## La2Rh3ZnP4 [P-4m2], neutral Rh vacancy (5-fold site), 30-atom cell, from the pure elements
DFT (PBEsol) results
defect formation enthalpy ΔH_f: 2.27 eV

## rhombohedral As3 P1 Sc8 Te3 [R-3m], neutral As antisite on the Te site (As_{Te}), 30-atom host supercell, chemical potentials taken from the elemental phases
SevenNet-0 (machine-learned potential) results
defect formation enthalpy ΔH_f: -0.10 eV

## B6N3P2As [P3m1], neutral P-on-B antisite (site 5 of 6), 48-atom cell, from the pure elements
DFT (PBEsol) results
defect formation enthalpy ΔH_f: 4.78 eV

## Y5Ni2As [Fmmm], neutral As interstitial, 32-atom cell, from the pure elements
DFT (PBEsol) results
defect formation enthalpy ΔH_f: -1.60 eV

## Y8SiSe3S4 [R-3m], neutral Y interstitial, 32-atom cell, from the pure elements
MACE-MPA-0 (machine-learned potential) results
defect formation enthalpy ΔH_f: 5.53 eV

## rhombohedral La1 P1 S1 Y1 [R3m], neutral S vacancy defect (v_{S}), 52-atom host supercell, chemical potentials taken from the elemental phases
r2SCAN+SOC results
remark: doubtful: it includes the strain energy of another functional's geometry
defect formation enthalpy ΔH_f: 5.14 eV

## MgInVCl6 [P312], neutral Cl vacancy, 27-atom cell, from the pure elements
r2SCAN+rVV10 results
remark: doubtful: it includes the strain energy of another functional's geometry
defect formation enthalpy ΔH_f: 2.27 eV

## orthorhombic Cd4 Se2 Te3 Zn1 [Imm2], neutral Cd vacancy defect (v_{Cd}) (site 3 of 4), 30-atom host supercell, chemical potentials taken from the elemental phases
N12 results
remark: doubtful: it includes the strain energy of another functional's geometry
defect formation enthalpy ΔH_f: 2.48 eV

## Mg2CdZn3S6 [Cm], neutral Cd interstitial, 24-atom cell, from the pure elements
r2SCAN+SOC results
defect formation enthalpy ΔH_f: 3.35 eV

## trigonal C2 In3 La9 [P-3m1], neutral In antisite on the La site (In_{La}) (14-fold site), 28-atom host supercell, chemical potentials taken from the elemental phases
SevenNet-0 (machine-learned potential) results
defect formation enthalpy ΔH_f: 0.50 eV

## tetragonal C1 N4 Nb4 Ta1 [I4mm], neutral Nb vacancy defect (v_{Nb}) (site 1 of 4), 50-atom host supercell, chemical potentials taken from the elemental phases
PET-MAD-S 1.6 (machine-learned potential) results
defect formation enthalpy ΔH_f: 1.08 eV

## monoclinic Bi2 Ge1 Te1 Y4 [P2/m], neutral Bi antisite on the Ge site (Bi_{Ge}), 32-atom host supercell, chemical potentials taken from the elemental phases
DFT-LDA results
remark: doubtful: it includes the strain energy of another functional's geometry
defect formation enthalpy ΔH_f: -0.76 eV

## orthorhombic Hf1 N2 Nb1 [Pbcm], neutral N vacancy defect (v_{N}) (next to 4 Hf and 2 Nb), 32-atom host supercell, chemical potentials taken from the elemental phases
DFT (r2SCAN) results
remark: doubtful
defect formation enthalpy ΔH_f: 3.37 eV

## tetragonal C1 N1 O2 Y4 [I4/mmm], neutral N vacancy defect (v_{N}), 32-atom host supercell, chemical potentials taken from the elemental phases
DFT (r2SCAN) results
defect formation enthalpy ΔH_f: 4.29 eV

## tetragonal As1 In3 P1 Sb1 [P-4m2], neutral native In interstitial (In_{i}), 24-atom host supercell, chemical potentials taken from the elemental phases
r2SCAN+rVV10 results
remark: doubtful
defect formation enthalpy ΔH_f: 2.00 eV

## triclinic As1 Bi1 Co1 O5 [P-1], neutral Li interstitial (Li_{i}), 32-atom host supercell, chemical potentials taken from the elemental phases
hybrid DFT (HSE06) results
remark: doubtful: it includes the strain energy of another functional's geometry
defect formation enthalpy ΔH_f: 0.35 eV

## Au4AgCu2 [Pbam], neutral Cu-on-Ag antisite, 28-atom cell, from the pure elements
DFT (r2SCAN) results
defect formation enthalpy ΔH_f: 0.20 eV

## monoclinic Cu1 Rh3 [C2/m], neutral Rh vacancy defect (v_{Rh}) (site 2 of 3), supercell size: 32 atoms, chemical potential limit: Cu-rich
MACE-MPA-0 (machine-learned potential) results
defect formation enthalpy ΔH_f: 1.62 eV

## Ag2CuAl2 [R-3m], neutral Al-on-Ag antisite, 35-atom cell, from the pure elements
SOGGA results
remark: doubtful: it includes the strain energy of another functional's geometry
defect formation enthalpy ΔH_f: -0.23 eV

## monoclinic ordered Sn0.5Si0.125Ge0.375 [Pm], neutral Sn vacancy defect (v_{Sn}) (site 8 of 8), 32-atom host supercell, chemical potentials taken from the elemental phases
DFT-LDA results
remark: doubtful: it includes the strain energy of another functional's geometry
defect formation enthalpy ΔH_f: 1.74 eV

## cubic Cs1 O6 Te2 [Fd-3m], neutral Cs vacancy defect (v_{Cs}), 36-atom host supercell, chemical potentials taken from the elemental phases
hybrid DFT (HSE06) results
remark: doubtful: it includes the strain energy of another functional's geometry
defect formation enthalpy ΔH_f: 3.50 eV

## trigonal Bi2 Ru1 Zr6 [P31m], neutral Ru antisite on the Bi site (Ru_{Bi}), 27-atom host supercell, chemical potentials taken from the elemental phases
DFT (PBEsol) results
defect formation enthalpy ΔH_f: 1.45 eV

## trigonal Hf2 S1 Se5 Ta1 [P3m1], neutral Se vacancy defect (v_{Se}) (site 5 of 5), 36-atom host supercell, chemical potentials taken from the elemental phases
vdW-DF2 results
remark: doubtful: it includes the strain energy of another functional's geometry
defect formation enthalpy ΔH_f: 3.03 eV

## cubic Hf6 N8 Sc1 [Fm-3m], neutral Sc antisite on the Hf site (Sc_{Hf}), 30-atom host supercell, chemical potentials taken from the elemental phases
DFT (r2SCAN) results
remark: doubtful
defect formation enthalpy ΔH_f: -0.33 eV